Crystal, Space group, Theory, Enthalpy of mixing ΔH_mix from the R-3m end members AuAlS2 and AuAlSe2 [meV/atom]
Au3Al3SeS5, Cm, PBEsol+D3(BJ), 5.304